Simulation summary

YOI (space group R-3m), +2.4% (0001) biaxial strain by rev-vdW-DF2 -> electron effective mass 1.29 m_0